Simulation summary

compound  space group  theory  mixing enthalpy with respect to Pm ScSb3Se4Te2 and Pm ScSb3Se4S2 [meV atom⁻¹]
ScSb3Se4TeS  Pm  HSE06+D3  -1.228